{"compound": "tetragonal lithium beryllium phosphide LiBeP", "space_group": "P4/nmm", "system": "+0.75% uniaxial strain along [001]", "method": "PBEsol+D3(BJ)", "conduction-band effective mass [m_0]": 0.31}
{"compound": "orthorhombic GeS₂", "space_group": "Fdd2", "method": "PBEsol+D3(BJ)", "calculated lowest direct bandgap [eV]": 2.330}
{"compound": "rhombohedral ordered Sc₀.₆Al₀.₄N", "space_group": "R3̄m", "method": "r²SCAN0", "calculated band gap [eV]": 2.5}
{"compound": "tetragonal La₃ZnCd₂ intermetallic", "space_group": "P4/mmm", "method": "DFT-LDA", "density of electronic states g(E) within roughly 0.2 eV on either side of the Fermi level [states/eV per atom]": 0.969}
{"compound": "monoclinic K₂CdGeS₄", "space_group": "C2", "method": "r²SCAN+D3(BJ)", "ΔHf [eV/atom]": -1.1}
{"compound": "cubic ZrRh₂ intermetallic", "space_group": "Fd3̄m", "system": "on the lattice of ZrCo2", "method": "HSE", "density of electronic states g(E) within roughly 0.2 eV on either side of the Fermi level [states/eV per atom]": 0.649}
{"compound": "orthorhombic ordered AlP₀.₂Sb₀.₈", "space_group": "Imm2", "method": "GGA-PBEsol", "longitudinal wave speed cL in a polycrystal [km/s]": 5.013, "aggregate shear-wave velocity VS [km/s]": 2.807, "θD from elastic constants [K]": 309.4}
{"compound": "cubic BaZn intermetallic", "space_group": "Pm3̄m", "method": "MACE-MPA-0 (machine-learned potential)", "volume per atom [Å³ per atom]": 35}
{"compound": "cubic indium bismuth antimonide In₄BiSb₃", "space_group": "P4̄3m", "system": "+2.4% uniaxial strain along [001]", "method": "MACE-MPA-0 (machine-learned potential)", "E_strained − E_unstrained [meV per atom]": 1.736, "applied uniaxial stress (σ > 0 for tension) [GPa]": 0.659}
{"compound": "tetragonal barium silver sulfide BaAgS₂", "space_group": "P4/mmm", "method": "DFT-LDA", "calculated band gap [eV]": 0.0}
{"compound": "cubic cadmium lanthanum oxide CdLa₃O", "space_group": "Pm3̄m", "system": "-1% uniaxial strain along [110]", "method": "optB88-vdW", "frequency of the lowest Γ-point optical mode (negative values denote imaginary frequencies) [cm-1]": 68.31}
{"compound": "monoclinic ordered Sn₀.₁Si₀.₃Ge₀.₆", "space_group": "Cm", "method": "HSE", "calculated band gap [eV]": 0.9}